intermetallic Y₆Ir₅Zn in #71; r2SCAN meta-GGA; imaginary part of the interband dielectric function at 3 eV 9.1; imaginary part of the interband dielectric function at 5 eV 12
intermetallic Pd₂Al₅ in #15; r2SCAN meta-GGA; imaginary part of the interband dielectric function at 3 eV 20; imaginary part of the interband dielectric function at 5 eV 6.1
Cs6PdSb2 in R-3m; r2SCAN+rVV10; imaginary part of the interband dielectric function at 0.5 eV 0.17; imaginary part of the interband dielectric function at 0.75 eV 4.4; imaginary part of the interband dielectric function at 1 eV 5.6; imaginary part of the interband dielectric function at 1.25 eV 2.8; imaginary part of the interband dielectric function at 1.5 eV 7.2; imaginary part of the interband dielectric function at 2 eV 3.7
molybdenum gallium carbide Mo₂Ga₂C in #194; r2SCAN meta-GGA; imaginary part of the interband dielectric function at 0.5 eV 5.4; imaginary part of the interband dielectric function at 0.75 eV 12; imaginary part of the interband dielectric function at 1 eV 18; imaginary part of the interband dielectric function at 1.25 eV 20; imaginary part of the interband dielectric function at 1.5 eV 31; imaginary part of the interband dielectric function at 2 eV 26
intermetallic SrScPt₂Ga in #119; r2SCAN meta-GGA; imaginary part of the interband dielectric function at 3 eV 11; imaginary part of the interband dielectric function at 5 eV 7.4
Zn2AlTe4 in P-42m; r2SCAN+rVV10; imaginary part of the interband dielectric function at 3 eV 0.93; imaginary part of the interband dielectric function at 5 eV 13
intermetallic Ni₂CuZn in #139; r2SCAN meta-GGA; imaginary part of the interband dielectric function at 0.5 eV 28; imaginary part of the interband dielectric function at 0.75 eV 28; imaginary part of the interband dielectric function at 1 eV 24; imaginary part of the interband dielectric function at 1.25 eV 24; imaginary part of the interband dielectric function at 1.5 eV 23; imaginary part of the interband dielectric function at 2 eV 17
intermetallic Pd₂Ag₂AuIn₂ in #12; r2SCAN meta-GGA; imaginary part of the interband dielectric function at 3 eV 9.3; imaginary part of the interband dielectric function at 5 eV 4.6
intermetallic Sr₄RhAu in #123; r2SCAN meta-GGA; imaginary part of the interband dielectric function at 0.5 eV 38; imaginary part of the interband dielectric function at 0.75 eV 33; imaginary part of the interband dielectric function at 1 eV 26; imaginary part of the interband dielectric function at 1.25 eV 24; imaginary part of the interband dielectric function at 1.5 eV 25; imaginary part of the interband dielectric function at 2 eV 12
intermetallic TiV₃Ru₄ in #47; r2SCAN meta-GGA; imaginary part of the interband dielectric function at 0.5 eV 68; imaginary part of the interband dielectric function at 0.75 eV 39; imaginary part of the interband dielectric function at 1 eV 31; imaginary part of the interband dielectric function at 1.25 eV 26; imaginary part of the interband dielectric function at 1.5 eV 29; imaginary part of the interband dielectric function at 2 eV 35
bismuth rhodium telluride BiRh₂Te₂ in #194; r2SCAN+rVV10; imaginary part of the interband dielectric function at 3 eV 11; imaginary part of the interband dielectric function at 5 eV 4.8
ordered Hf₀.₂₅Zr₀.₅Ti₀.₂₅ in #119; r2SCAN meta-GGA; imaginary part of the interband dielectric function at 0.5 eV 74; imaginary part of the interband dielectric function at 0.75 eV 45; imaginary part of the interband dielectric function at 1 eV 38; imaginary part of the interband dielectric function at 1.25 eV 32; imaginary part of the interband dielectric function at 1.5 eV 27; imaginary part of the interband dielectric function at 2 eV 18